formula & space group & functional & result \\
\hline
Cu2ZnSiSe4 & I-42m & r2SCAN shifted to the HSE06 gap & refractive index at long wavelengths 2.74; electronic permittivity 7.48; refractive index at 589 nm 3.03; birefringence at long wavelengths 0.091; birefringence at 589 nm 0.245; onset of direct absorption at 1 per μm 1.62 eV \\
YAu$_{2}$Al$_{3}$ intermetallic & C2/m & r²SCAN & permittivity at 633 nm (ε1) -0.21; permittivity at 633 nm (ε2) 18 \\
KZnP (potassium zinc phosphide) & P6$_{3}$/mmc & r²SCAN & hole mass (in the ab plane) 0.31 m_e; hole mass (along c) 7.2 m_e \\
Ca$_{2}$Ni$_{4}$GaSi$_{3}$ (calcium nickel gallium silicide) & P$\bar{4}$m2 & r²SCAN & interband ε2 (0.5 eV) 88; interband ε2 (0.75 eV) 49; interband ε2 (1 eV) 28; interband ε2 (1.25 eV) 20; interband ε2 (1.5 eV) 15; interband ε2 (2 eV) 11 \\
Ba$_{3}$Ge$_{6}$O$_{12}$N$_{2}$ & P$\bar{3}$ & r2SCAN + SOC & valence spin splitting 0.00 meV; valence spin splitting coefficient α 0.00 eV Å; conduction spin splitting 0.00 meV; conduction spin splitting coefficient α 0.00 eV Å \\
SbSCl9 & C2/m & r2SCAN+rVV10 & computed band gap 2.06 eV \\
YPd2O4 & I41/a & r²SCAN & reflectance (450 nm) 28 %; reflectance (550 nm) 19 %; reflectance (633 nm) 14 %; reflectance (650 nm) 14 % \\
Si2Se3S & Cm & r²SCAN & r2SCAN gap without the coupling 2.29 eV \\